DFT results

We ran r²SCAN on Cu4ZrS4 (I-42m) and found that its volume per atom is 18.3 Å³/atom.